Computed values

Task: estimate the harmonic transition-state theory on rev-vdW-DF2 result for the reaction RuCl(CO)3* → RuCl(CO)2* + CO* on Al-terminated RuAl(100) (remark: this method missed its lab check on barriers; the saddle has no imaginary mode on a rigid slab).
Answer: log10 of the forward rate coefficient in s⁻¹ at 200 °C 7.2, log10 of the forward rate coefficient in s⁻¹ at 300 °C 8.2, log10 of the forward rate coefficient in s⁻¹ at 400 °C 8.9 and log10 of the site-normalized backward rate constant in s⁻¹ at unit coverages, 300 °C 6.4

Q: What does r2SCAN+rVV10 give for rutile-phase TiO2 with 1 substitutional Si on the Ti sublattice per 8-formula-unit supercell ((110) film clamped to the lattice of IrO2, space group Cm) (remark: not checked against measurements; for one orientation of the dopants)?
A: The fractional contribution of oxygen to the valence band edge is 0.99, the Ti character of the CBM is 0.93 and the O character of the CBM is 0.06.

Task: estimate the transition-state theory on HSE06-D3(BJ)//r2SCAN+rVV10 with a ωB97M-V cluster correction result for the etch step (*Si)2(*SiH)SnF + HF(g) → (*Si)2SnF2 + *SiH2 (HF breaking the Sn-Si dimer bond; Sn in place of the reacting Si atom) on silicon (100) surface in the 2×1 reconstruction with one hydrogen atom at each end of every dimer (1.18 nm² cell) (remark: r2SCAN+rVV10 missed its lab check on barriers).
Answer: log10 of the forward rate per vacant site (s⁻¹) from the gas at a reactant partial pressure of 1 Torr and 25 °C -11.9, log10 of the forward rate per vacant site (s⁻¹) from the gas at a reactant partial pressure of 1 Torr and 250 °C -5.4, log10 of the forward rate per vacant site (s⁻¹) from the gas at a reactant partial pressure of 1 Torr and 600 °C -1.9, log10 of the elementary-step rate constant in s⁻¹ from the adsorbed state at T = 25 °C -10.8, log10 of the elementary-step rate constant in s⁻¹ from the adsorbed state at T = 250 °C -0.6 and log10 of the elementary-step rate constant in s⁻¹ from the adsorbed state at T = 600 °C 4.9

Q: What does HSE06 ΔSCF on r2SCAN+rVV10 geometries give for a C atom (in C9H27N3Sn; bonded to 3 H and C; one of 2 alike) of reacted Sn(iPr)(NMe2)3 (turned into C9H27N3Sn (with H2 from the slab, on O)) on hydroxylated α-cristobalite SiO2(101) (single silanols, 4.9 OH/nm²) (coverage 0.61 per nm²) (remark: its lab check passed, but had no case like this; other products may be lower)?
A: The C 1s BE (vs. E_vac of the adsorbate-free surface, one-point calibration to experiment) is 290.46 eV.